Simulation summary

DFT (PBEsol) predicts that SrZrO3 perovskite (2 Bi_Sr + 1 Sr vacancy per 8 f.u.) (lowest-energy config. found, stress = 0, SG Pm, pseudocubic a ≤ b ≤ c, single domain, 0 K, const. strain) (remark: not checked against measurements; the cell is polar, so this may be a frozen ferroelectric's response) has a relative permittivity ε_r in the a direction from the D–E chord between ±1 MV/cm of 51.1, a field-induced polarization along a at 1 MV/cm of 4.44 μC/cm² and an energy storage density at 1 MV/cm along the a axis of 2.22 J/cm³.
DFT-LDA predicts that Ga-substituted m-phase Hf0.25Zr0.75O2 (P21/c) with a Ga cation fraction of 12.5% and a compensating O-vacancy fraction of 3.12% (relaxed lattice parameters and positions (zero stress), one Zr21Hf7Ga4O62 SQS, no configurational averaging) (remark: not checked against measurements; the polar phase is strongly distorted) has a total energy difference with respect to the polar Pca2_1 polymorph of -36.4 meV per formula unit.
DD-PBE0 on HSE06 geometries predicts that interstitial Mn (Mn(i)) in zinc-blende Si0.5Ge0.5 [F-43m] (an ordered alloy, charge +2, spin 5/2, about Td symmetry, nucleus: Mn with 4 Si at 2.51 to 2.52 Å and 6 Ge at 2.83 Å, part of the defect and with the most spin) (remark: transition-metal guests' couplings missed their lab check; the orbital term is left out, and may be large) has an isotropic hyperfine constant a of ⁵⁵Mn of -77.8 MHz and a uniaxial hyperfine parameter b of manganese-55 (defined by A∥ = a + 2b) of 0.00 MHz.
LAK on r2SCAN geometries predicts that an O atom (bonded to 3 In and 1 Ga at 1.92 to 2.31 Å) in amorphous mixed oxide of indium, gallium and zinc in the atomic proportions 2:1:3 (sample 7, generated by quenching, no defect introduced) (remark: such values missed their lab check; a learned potential made the glass) has a ¹⁷O QCC (C_Q) of 2.29 MHz.
HSE06 hybrid DFT gives a Zr-on-Hf substitution next to a Sn-on-Hf substitution (Zr(Hf)–Sn(Hf)) in monoclinic HfO2 (charge -1, spin 1/2, about C1 symmetry, nucleus: O with 1 Zr at 2.02 Å, 1 Hf at 2.10 Å and 1 Sn at 2.10 Å, 2.1 Å from the atom with the most spin) (remark: this charge is never the stable one) an isotropic part of the ¹⁷O hyperfine tensor of -78.4 MHz, an anisotropic part b of the ¹⁷O hyperfine interaction (A∥ = a_iso + 2b) of -9.49 MHz, a ¹⁷O quadrupole coupling constant of -2.73 MHz, an EFG asymmetry parameter η of 0.40, a net unpaired spin inside the atomic Voronoi polyhedron of 0.066 electrons and a l = 0 projected spin population in the atom's PAW sphere of 0.009 electrons.
r2SCAN meta-GGA gives S migration by the interstitial mechanism in Ta2N [P-31m] (at rest S takes a site of N and pushes that atom out) (remark: not checked against measurements; the lowest interstitial has a host atom off its site, which may take a high barrier to reach; in the undisturbed crystal it would dissolve less, bind to vacancies more strongly and perhaps move faster; reaching this path from the most stable site may cost more) a classical (001) in-plane migration barrier (no ZPE) of 1.73 eV and a ZPE-corrected diffusion barrier in the (001) plane of 1.70 eV.
r2SCAN meta-GGA predicts that an O atom (bonded to 1 In, 1 Ga and 2 Zn; 3.12 Å from the defect) at an O vacancy holding two H (charge +2; as one H on metal and a hydroxyl; the missing O was bonded to 2 In and 2 Zn; nearest metals Zn at 1.9 Å, In at 2.2 Å, In at 2.5 Å, Zn at 2.6 Å and Ga at 3.3 Å) in amorphous mixed oxide of indium, gallium and zinc in the atomic proportions 1:1:2 (remark: not checked against measurements; a learned potential made the glass; without the cell's charged background, about 0.2 eV higher per unit of positive charge; with the core hole its sign may differ) has an O 1s binding energy shift without final-state effects, relative to the O average in the defect-free film of 0.48 eV and an O 1s binding energy shift without final-state effects, relative to the same atom in the absence of the defect of 0.40 eV.
r2SCAN ΔSCF on r2SCAN+rVV10 geometries predicts that a Co atom (in C5H5Co; bonded to 5 C, and to 3 O of the surface) of the adsorbed product of the step O-H* + CoCp2 → O-Co(C5H5)* + CpH on hydroxylated α-Al2O3(0001), with 15.3 bridging OH per nm² (coverage 0.73 per nm²) (remark: not checked against measurements; the program warned about the relaxation's electronic state; the product may have lower forms; less sure, as electrons probably drifted into a level that the hole pulls down; about the mean of a spin-split line; functionals disagree widely; less sure for a transition metal in a compound) has a Co 2p3/2 core-level shift relative to Co bonded to 7 C in gas-phase CpCo(CO)2 of -2.31 eV and a final-state (screening) part of the Co 2p3/2 shift (relative to Co bonded to 7 C in gaseous CoCp(CO)2) of -0.34 eV.
TASK on r2SCAN geometries predicts that Si (Fd-3m) with O on 0.781% of the Si sites (3.9×10²⁰ cm⁻³) (periodic array of neutral dopants, at the undoped r2SCAN lattice, site symmetry mm2, no spin-orbit coupling) (remark: not checked against measurements) has a conduction electron group velocity as a fraction of the undoped band's at the filling level for one electron per dopant atom, corrected for folding by the dopant superlattice of 0.98, an unfolded CB spectral weight at E_F assuming 1 e⁻ per dopant of 92 %, a relative O weight in conduction-band states at the one-electron-per-dopant filling level of 0.5 % and a contribution of the replaced host atom to the conduction band before doping, at the Fermi level for one electron per dopant of 0.8 %.
DFT-LDA gives anatase TiO2 co-doped with 1 Ga and 1 V on Ti sites per 16 formula units (lowest-energy config. found, stress σ = 0) (remark: the same calculation in r2SCAN+rVV10 missed its lab check; these methods wrongly put other TiO2 phases below rutile) an energy relative to rutile of -9.8 meV per formula unit.
r2SCAN+rVV10 gives the etch step (*Si)2(*SiBr)SiBr + Cl(g) → (*Si)2SiBrCl + *SiBr• (Cl• breaking the Si-Si dimer bond) on Si(100)-(2×1), with one Br on each dimer atom (1.18 nm² cell) a zero-point energy correction to the activation barrier, relative to the adsorbed state of -0.01 eV.
HISS predicts that an N dangling bond (backed by two Ga and one Al) near the interface of Si3N4 on the polar faces of Al0.25Ga0.75N (0.9 Å into the Al0.25Ga0.75N from interface 2, the N face, (000-1), of Al0.25Ga0.75N against Si3N4, total charge 0, reaction: N• + H2 → N-H + H) (remark: one path at one site in one model; an end point may not be fully relaxed; not checked against measurements) has a reaction energy from isolated reactants to isolated products of -0.39 eV.
rev-vdW-DF2 gives SiH2I2 adsorbed on Si-terminated C54-TiSi2(111) precovered with 3.9 (Cp) per nm² (1.82 nm² cell) (remark: an adsorbed state may be short-lived; it may split as it lands; the layer has a lower arrangement that the search missed) a max. I-Si bond length (adsorbate) of 2.46 angstrom and an internal Si-H bond length of the adsorbate of 1.49 angstrom.
HISS predicts that C replacing Ga near the interface between an Al2O3 overlayer and GaN(0001) (distance from interface 1 1.3 Å, within GaN, (0001) Ga-face in contact with Al2O3) (remark: one site in one model; shallow levels aren't counted; includes a wider rearrangement of the stack) has a stable charge state at the VBM of GaN of 1 e and a thermodynamically stable charge state at E_F = E_CBM in GaN of -3 e.
r2SCAN meta-GGA predicts that a Sb-on-N substitution (Sb(N)) in wurtzite AlN [P6_3mc] (total magnetic moment 0 μB for q = +6 and 1 μB for q = +5) (remark: one charge is never the lowest (negative U); an unsure charge correction; such energies were too low in their lab check) has a vertical emission energy for radiative electron capture at charge state +6 of 3.64 eV and a vertical valence-band-to-defect transition energy, initial charge +6 of 1.26 eV.
optB88-vdW//rev-vdW-DF2 gives CH3C(O)CHC(CH2)O* dissociating to CH3CCHC(CH2)O* + O* on Al/Cu-terminated θ-CuAl2(101) (remark: the same calculation in rev-vdW-DF2 missed its lab check) an activation energy from the adsorbed reactant of 0.51 eV.